Calculated properties

Sc6FeCo (space group Amm2) by GGA-PBEsol -> net magnetization 0.00 Bohr magnetons per atom
Co5Ni3B7 (space group Pmm2) by r²SCAN -> net magnetization 0.00 Bohr magnetons per atom
rhombohedral thallium chromium sulfide TlCrS2 (space group #166) by r2SCANh -> net magnetization 0.75 Bohr magnetons per atom [observed: TlCrS2 (phase not stated): saturation moment per atom 0.497 μB (powder, 3 K)]
monoclinic barium lead oxide BaPb2O3 (space group #8) by r2SCAN+rVV10 -> net magnetization 0.00 Bohr magnetons per atom
rhombohedral AsCl3V3 (space group #166) by r²SCAN -> net magnetization 0.00 Bohr magnetons per atom
orthorhombic cobalt zinc germanide CoZnGe (space group #70) by r²SCAN -> net magnetization 0.00 Bohr magnetons per atom
Bi2SnSe4 (space group R-3m) by r2SCAN+rVV10 -> net magnetization 0.00 Bohr magnetons per atom
orthorhombic thallium mercury oxide Tl2HgO2 (space group #55) by rev-vdW-DF2 -> net magnetization 0.00 Bohr magnetons per atom